{"compound": "tetragonal Al5Y4La", "space_group": "P4/mmm, No. 123", "system": "(110)-oriented surface, d_slab = 10.2 Å", "method": "rev-vdW-DF2", "calculated band gap [eV]": 0.00}
{"compound": "triclinic RuAgCsBrCl5", "space_group": "P1, No. 1", "method": "DFT-PBEsol", "net moment [μB/atom]": 0.22}
{"compound": "tetragonal Ta3Zr2C5", "space_group": "I4/mmm, No. 139", "system": "(001)-oriented surface, d_slab = 11.3 Å", "method": "DFT-r2SCAN", "remark": "doubtful", "work function [eV]": 2.89}
{"compound": "tetragonal Cu2Au", "space_group": "I41/amd, No. 141", "system": "(001)-oriented surface, d_slab = 23.0 Å", "method": "optB86b-vdW", "density of states within about 0.2 eV of the Fermi level [states/eV per atom]": 0.301}
{"compound": "MgCr5S8", "space_group": "I-4m2", "system": "neutral Cr vacancy (6-fold site), 28-atom cell, from the pure elements", "method": "DFT (LDA)", "remark": "doubtful: it includes the strain energy of another functional's geometry", "defect formation energy [eV]": 2.63}
{"compound": "monoclinic Bi2Ba5O2", "space_group": "C2/m, No. 12", "method": "SevenNet-l3i5 (machine-learned potential)", "volume [Å³/atom]": 35.9}
{"compound": "monoclinic Mn2La2CGe2", "space_group": "C2/m, No. 12", "system": "(010)-oriented surface, d_slab = 10.2 Å", "method": "SOGGA", "remark": "doubtful", "net moment [μB/atom]": 0.31}
{"compound": "Al6PAs5", "space_group": "C2", "system": "(100) surface, 12.0 Å film", "method": "TASK", "electron affinity [eV]": 3.89}